First-principles data

cubic Ag4Zn2Br3Cl5 in P-43m; HSE06 hybrid DFT; calculated band gap 3.05 eV
monoclinic WO(P2O7) in C2/m, (100) surface plane; r²SCAN+rVV10; ionization energy 8.47 eV
tetragonal CsPt50 in I4/m; r2SCAN meta-GGA; density 20.60 g/cm³; energy above competing phases 118 meV/atom; cohesive energy 5.48 eV/atom; states at Fermi level 1.63 per eV per atom
monoclinic Li2BaCaAl2N4 in P21/c; r2SCAN meta-GGA; formation energy -1.08 eV per atom
scheelite zirconium germanate; r2SCAN meta-GGA; mean surface energy of the equilibrium shape 1.41 J/m²; share of the equilibrium shape on its main form of face 37 %; flatness of the equilibrium shape 1.33; elongation of the equilibrium shape 1; sphericity of the equilibrium shape 0.95; formation energy of a 5 nm particle -2.684 eV per atom
CsNi25Sn5Te10 in P4/m; r²SCAN+rVV10; volume 20.8 Å³ per atom
tetragonal MoAlSi in I4mm, (103) surface plane; r2SCAN meta-GGA; surface energy 1.97 J/m²
cubic La3Ga3V2O12 in Ia-3d; HSE06 hybrid DFT; calculated least direct gap 3.21 eV; calculated band gap with spin-orbit coupling 3.20 eV
orthorhombic Cd2Be3Se4S in Cmc21; r²SCAN+rVV10; density 4.89 g/cm³; energy above competing phases 48 meV/atom; cohesive energy 3.68 eV/atom
trigonal Zr9O2N4 in P-3c1; r2SCAN meta-GGA; calculated band gap 0.00 eV
monoclinic HfGeSe4 in P21/c; r²SCAN+rVV10; formation energy -0.83 eV per atom
Mg2CdZn2S5 in P21; r2SCAN meta-GGA; bulk modulus 67 GPa
rhombohedral Tl2SrO2 in R-3m; HSE06 hybrid DFT; calculated least direct gap 2.54 eV; calculated band gap with spin-orbit coupling 2.35 eV
hexagonal germanium arsenide in P63/mmc; r2SCAN meta-GGA; bulk modulus 27 GPa
calcite-type aluminum orthoborate; HSE06 hybrid DFT; calculated least direct gap 8.09 eV; density 3.61 g/cm³; energy above competing phases 26 meV/atom
triclinic Mg63Zn8SnN48 in P1; r2SCAN meta-GGA; magnetic moment 0.00 μB per atom
rhombohedral CsY3Hf2Zr2N8 in R-3m, face: (1 0 13); r²SCAN+rVV10; share of the equilibrium shape on its main form of face 68 %; elongation of the equilibrium shape 1; sphericity of the equilibrium shape 0.61; formation energy of a 5 nm particle -1.745 eV per atom; share of the equilibrium shape on {1 0 13} 32 %
monoclinic SrCaU2O8 in P2/m; r2SCAN meta-GGA; volume 13.2 Å³ per atom
cubic Ni5O8 in P4332; r²SCAN+U; largest atomic moment 1.68 μB; magnetisation 0.37 T; lead of parallel spins over the best other order 1.8 meV per magnetic atom
LiBiO3 in R-3; r²SCAN+rVV10; formation energy -1.35 eV per atom
tetragonal Nb4MnAlSi2 in I4/mcm, compare: mixture; DFT (PBEsol); volume in PBEsol 15.18 Å³ per atom; formation energy in PBEsol -0.477 eV per atom; largest moment on an atom in PBEsol 1.99 μB
triclinic Ge9Se16F4 in P1; G0W0 from r²SCAN; calculated band gap by G0W0 2.98 eV
monoclinic RhPt5Si2 in P21/m, spin polarisation off; r2SCAN meta-GGA; formation energy -0.53 eV per atom
orthorhombic PdAsP in Pbcn; r2SCAN meta-GGA; formation energy -0.32 eV per atom